{"compound": "second transition state in the aqueous cleavage of the Ge-H bond of Ge(SiH3)3-H (a cluster model of SiGe) by OH⁻ with N(CH3)4⁺", "system": "3 further explicit waters, etchant at 1 mol/L, its parts already together, direct path with no adduct; at this point: H transfer", "method": "B3LYP-D4/C-PCM", "Ge–H_LG distance (LG: leaving group) [Å]": 3.350, "imag. freq. (abs. value) [cm⁻¹]": 786}
{"compound": "the transition state in the aqueous oxidation of the Ge-H bond of Ge(SiH3)2(OH)-H (a cluster model of SiGe) by HO2⁻", "system": "3 further explicit waters, etchant at 1 mol/L, one-step oxidation; at this point: Ge-O forms, H-O forms, Ge-H breaks, O-O breaks and H transfer", "method": "B3LYP-D4/C-PCM", "Ge–H_LG distance (LG: leaving group) [Å]": 1.731, "imag. freq. (abs. value) [cm⁻¹]": 815, "d(Ge–O) of the forming bond [Å]": 1.909, "angle of the bond being formed to the leaving-group bond [degrees]": 55}
{"compound": "the gas-phase protolysis GeH2(NH2)2 + NH3 → GeH(NH2)3 + H2", "method": "ωB97X-D3(BJ)", "Ge–H interatomic distance for the bond that reacts in the first reactant [Å]": 1.55, "Mayer bond order of the reacting Ge-H bond in the first reactant": 0.93, "q(Ge) (Hirshfeld, reactant 1) [e]": 0.40, "d(H–N) of the reacting bond in the second reactant [Å]": 1.01, "H–N Mayer bond order in the second reactant (reacting bond)": 1.00}
{"compound": "vapor-phase conversion of GeH₄ and SiCl₄ into GeH₃Cl and SiHCl₃ by exchange of ligands", "method": "ωB97X-D3(BJ)", "Ge–H interatomic distance for the bond that reacts in the first reactant [Å]": 1.53, "Mayer bond order of the reacting Ge-H bond in the first reactant": 0.96, "q(Ge) (Hirshfeld, reactant 1) [e]": 0.24, "d(Si–Cl) of the reacting bond in the second reactant [Å]": 2.02, "Si–Cl Mayer bond order in the second reactant (reacting bond)": 1.25, "Hirshfeld atomic charge q(Si) in the second reactant [e]": 0.34}